Computed values

formula; space group; system; method; remark; result
orthorhombic ScTaSn2; No. 31; -; DFT (r2SCAN); -; DOS near EF (about ±0.4 eV) 0.448 states/eV per atom
orthorhombic CsCoGeO4; No. 33; -; PBE+U; -; formation energy from the elements -1.84 eV atom⁻¹
Co2PtPd; Pmmm; spins alternating (110) planes; DFT (PBE); -; "DOS near EF (about ±0.4 eV) 1.779 states/eV per atom; highest spin magnetic moment among all atomic sites 1.810 μB"
hexagonal WMoSe4; No. 187; -0.8% (0001) biaxial strain; GFN1-xTB (tight binding); "doubtful: it relaxed to a cell whose proportions differ from the given one's by over 8%; without LO-TO splitting"; highest phonon wavenumber at q = 0 (without LO–TO splitting) 308 1/cm
orthorhombic TaWMo2Se8; No. 25; [100], [001] shear strain component = +3.38%; GFN1-xTB (tight binding); -; "DOS near EF (about ±0.4 eV) 0.304 states/eV per atom; energy relative to the unstrained structure 4.047 meV per atom; shear stress τ 2.009 GPa"
cubic ErReAg4; No. 216; -; PET-OMat-S (machine-learned potential); -; formation energy from the elements 0.41 eV atom⁻¹
ZrTiN2; P-6m2; +0.75% biaxial strain in the (0001) plane; PET-MAD-S 1.6 (machine-learned potential); -; minimum optical phonon frequency ω_min at the Γ point (imaginary modes negative) 201.8 1/cm
trigonal PbSi3C2Ge2; No. 156; -; rSCAN; -; DOS near EF (about ±0.2 eV) 0.108 states/eV per atom